Calculated properties

[RPBE on rescaled PBEsol geometries] Rh (Fm-3m, no. 225), foreign W atom on the (111) crystal face, unreconstructed vicinal (332), close-packed B-type steps (triangular microfacet), terrace width 12.3 Å, one W per 8.0 Å of step length, W adatom at an hcp terrace site: magnetic moment of W = 0.0 μB
[PBEsol] Ru (P63/mmc, no. 194), foreign W atom on the (0001) crystal face, W adsorbed at a terrace fcc site, unreconstructed stepped (01-19) surface with the A step (close-packed, square microfacet), 10.5 Å mean terrace width, A/B steps alternating, 1 W every 8.1 Å along the step direction: magnetic moment of W = 0.0 μB